Calculated properties

HSEsol gives the SnSi6C(010) surface (Cm) (5.5 Å slab) a calculated band-gap energy of 0.35 eV.
PBEsol+D3(BJ) predicts that a (100) slab of Ba2MgAsSb (with a thickness of about 10 Å, orientation given in the ordered crystal's own axes) has a calculated band-gap energy of 0.87 eV.
PBEsol gives Mg4Zn2Cd2TeSSe6 (Cm) a calculated band-gap energy of 1.02 eV.
PBEsol predicts that the BeHg3Te4(100) surface (I-42m) (15.7 Å slab) (remark: doubtful: the cells may differ in a second way, such as a distortion that only some of them made, so their differences needn't come from the stated change) has a calculated band-gap energy of 0.73 eV.
optPBE-vdW gives the AgBi2O3F(010) surface (P21/m) (8.9 Å slab) a calculated band-gap energy of 1.98 eV.
optB86b-vdW predicts that Mn4Pt2CuAg (C222) (remark: not the ground state) has a calculated band-gap energy of 0.00 eV.
HSE06 gives the YAuCuSi2(100) surface (I-4m2) (6.1 Å slab) a calculated band-gap energy of 0.00 eV.
HSE06 gives a (0001) slab of Cu3Si (approx. thickness 8 Å, Pd instead of the outermost Cu) a calculated band-gap energy of 0.00 eV.